Q: What does mBEEF give for monoclinic Rh8IrRuV2 (No. 12)?
A: The D(E) averaged from about 0.4 eV below to about 0.4 eV above EF is 0.877 states/eV per atom.

Task: estimate the optB88-vdW result for tetragonal InCuAuNi (No. 93).
Answer: D(E) averaged from about 0.4 eV below to about 0.4 eV above EF 0.421 states/eV per atom

Task: estimate the AM05 result for orthorhombic Ni5Co4Cu3 (No. 25) (at 15 GPa).
Answer: D(E) averaged from about 0.4 eV below to about 0.4 eV above EF 1.306 states/eV per atom, spin polarization near the Fermi level -59.34 % and largest local magnetic moment (spin contribution) 1.597 μB

Q: What does DFT-PBEsol give for trigonal ZrHf3Sb2As2 (No. 156)?
A: The D(E) averaged from about 0.4 eV below to about 0.4 eV above EF is 0.269 states/eV per atom.

Task: estimate the PBEsol+SOC result for tetragonal Pb2Ni2Np (No. 139).
Answer: D(E) averaged from about 0.4 eV below to about 0.4 eV above EF 1.784 states/eV per atom, largest local magnetic moment (spin contribution) 3.586 μB and largest orbital moment magnitude on any atom 3.934 μB

Q: What does DFT-r2SCAN give for HT-PtTiGe (No. 62) ((001) biaxial strain, ε = -2.25%) (remark: doubtful: the average over energy may be far from the value at the Fermi level itself, and can even change the other way)?
A: The D(E) averaged from about 0.4 eV below to about 0.4 eV above EF is 0.394 states/eV per atom.

Task: estimate the r2SCAN+rVV10 result for hexagonal AlCr4N3 (No. 194) (same cell size and shape as Ti4AlN3).
Answer: D(E) averaged from about 0.4 eV below to about 0.4 eV above EF 0.381 states/eV per atom, spin polarization near the Fermi level 20.32 % and largest local magnetic moment (spin contribution) 2.923 μB

Task: estimate the DFT-r2SCAN result for Mn3P (I-4) (+1.6% uniaxial strain along [001]).
Answer: D(E) averaged from about 0.4 eV below to about 0.4 eV above EF 0.592 states/eV per atom, spin polarization near the Fermi level -21.09 % and largest local magnetic moment (spin contribution) 3.444 μB

Q: What does r2SCAN+D3(BJ) give for orthorhombic W3TaSe8 (No. 44) (uniaxial strain ε = +1.5% along [100])?
A: The D(E) averaged from about 0.4 eV below to about 0.4 eV above EF is 0.250 states/eV per atom, the energy relative to the unstrained structure is 2.452 meV per atom and the uniaxial stress (tension positive) is 2.587 GPa.

Q: What does DFT-PBEsol give for cubic Pb7Ir3 (No. 229) (same cell size and shape as Ir3Sn7)?
A: The D(E) averaged from about 0.4 eV below to about 0.4 eV above EF is 0.445 states/eV per atom.

Task: estimate the optPBE-vdW result for monoclinic NiRhSi3Ge (No. 8) (remark: doubtful: the average over energy may be far from the value at the Fermi level itself, and can even change the other way).
Answer: D(E) averaged from about 0.4 eV below to about 0.4 eV above EF 0.276 states/eV per atom

Task: estimate the DFT-r2SCAN result for tetragonal Cu6Ca2P5 (No. 139) ((001) biaxial strain, ε = -0.8%).
Answer: D(E) averaged from about 0.4 eV below to about 0.4 eV above EF 0.190 states/eV per atom, energy relative to the unstrained structure 1.278 meV per atom and average in-plane normal stress (+ tensile, − compressive) -1.457 GPa

Q: What does v2-sregTM give for orthorhombic ScGeTe4 (No. 36) (at 3 GPa)?
A: The D(E) averaged from about 0.4 eV below to about 0.4 eV above EF is 0.394 states/eV per atom.

Q: What does DFT-PBEsol give for monoclinic Al2PtSr (No. 11) (same cell size and shape as SrFeAl2)?
A: The D(E) averaged from about 0.4 eV below to about 0.4 eV above EF is 0.476 states/eV per atom, the Hill-averaged shear modulus GH is 38.69 GPa, the Young's modulus (Voigt–Reuss–Hill average) is 99.34 GPa, the νH is 0.284, the longitudinal sound speed in the polycrystalline material is 4.349 km/s and the polycrystalline shear wave velocity is 2.390 km/s.

Task: estimate the DFT-HSE06 result for trigonal Nb3Ti3CN5 (No. 156).
Answer: D(E) averaged from about 0.4 eV below to about 0.4 eV above EF 0.352 states/eV per atom

Task: estimate the HSE06+D3(BJ) result for trigonal Mo3TaS7Te (No. 156) ([11-20]–[1-100] shear strain: +6.75%).
Answer: D(E) averaged from about 0.4 eV below to about 0.4 eV above EF 0.172 states/eV per atom